DFT results

crystal & symmetry & system & method & result \\
\hline
NaLiZn$_2$Bi$_2$ & P-3m1 & temperature: 300 & a constant relaxation time in r2SCAN with spin-orbit coupling & undoped Seebeck coefficient at 300 K -46 μV K⁻¹ \\
NaCl-type terbium monoarsenide & - & - & a constant relaxation time in r2SCAN with spin-orbit coupling & undoped Seebeck coefficient at 300 K -7 μV K⁻¹; constant-relaxation-time thermoelectric power for 10²⁰ electrons/cm³ at 300 K -9 μV K⁻¹; thermopower at 300 K for hole doping of 10²⁰ cm⁻³ within the constant scattering time approximation -6 μV K⁻¹ \\